| Crystal | Case | Method | Remark | Result |
|---|---|---|---|---|
| interstitial Ir solute atom in hydrogen-containing amorphous silicon nitride (SiN:H, 20% H) | charge state +2, averaged over the lowest-energy site in each cell | r²SCAN | the glass is a bond-switching model; charge or spin leaves the guest in some cells | QTAIM charge of Ir -0.07 e; total spin magnetic moment 1 Bohr magnetons |
| adsorbate-free Ir(111) | surface Ir atom (bonded to 9 Ir, and to Cl of the adsorbate; level with the adsorbate-free surface's top heavy atom; one of 4 alike) beside reacted SiMe2Cl2 (split into C2H6ClSi (on Ir) and Cl (on Ir)), 0.98 nm⁻² coverage | r²SCAN on r²SCAN+rVV10 geometries | other products may be lower | Ir Bader charge (ground state) 0.04 e; Bader charge of Ir with the core hole (hole charge included) -0.11 e; initial-state Ir 4f7/2 CLS range over like atoms (max − min) 0.10 eV |
| Ir/1T-PtS2 monolayer with one upper-face S monovacancy (one Ir atom, no substrate) | adsorbed state for incidence from below | r²SCAN+rVV10 | - | QTAIM charge of Ir 0.36 e; Hirshfeld magnetic moment of Ir 0.13 Bohr magnetons; total spin magnetic moment 1 Bohr magnetons; distance of closest approach between Ir and S atoms 2.19 Å; distance of closest approach between Ir and Pt atoms 2.64 Å |
| lone iridium atom on a free-standing one-layer 1H-MoSe2 membrane with one missing Se atom in the top face | adsorbed state for incidence from below | r²SCAN+rVV10 | - | QTAIM charge of Ir -0.06 e; Hirshfeld magnetic moment of Ir 0.59 Bohr magnetons; total spin magnetic moment 1 Bohr magnetons; distance of closest approach between Ir and Se atoms 2.32 Å; distance of closest approach between Ir and Mo atoms 2.68 Å |
| Ir interstitial in a-Ru46W28N26 | largest interstitial voids as initial sites, relaxed, arithmetic mean over sites | r²SCAN | a learned potential made the glass | Bader charge of Ir at its equilibrium site -0.20 e; volume enclosed by the zero-flux surfaces around Ir at its equilibrium site 16.8 Å³; μ(Ir) at the equilibrium site 0.0 Bohr magnetons; equilibrium distance between Ir and the closest atom 2.10 Å |
| lone iridium atom on a free-standing one-layer 1H-NbS2 membrane with one missing S atom in the top face | binding site reached from above the sheet | rev-vdW-DF2 | - | QTAIM charge of Ir -0.63 e; Hirshfeld magnetic moment of Ir 0.00 Bohr magnetons; total spin magnetic moment 0 Bohr magnetons; distance of closest approach between Ir and Nb atoms 2.48 Å |
| Ir interstitial in a-Ta4N5 | largest interstitial voids as initial sites, relaxed, arithmetic mean over sites | r²SCAN | a learned potential made the glass | Bader charge of Ir at its equilibrium site -0.54 e; volume enclosed by the zero-flux surfaces around Ir at its equilibrium site 19.9 Å³; μ(Ir) at the equilibrium site 0.0 Bohr magnetons; equilibrium distance between Ir and the closest atom 2.08 Å |
| substitutional Ir on the W site in amorphous W4N | arithmetic mean over sites | r²SCAN | a learned potential made the glass | QTAIM charge of Ir -1.14 e; Bader atomic volume of Ir 18.9 Å³; local magnetic moment of Ir 0.0 Bohr magnetons; nearest-neighbor distance of Ir 2.38 Å |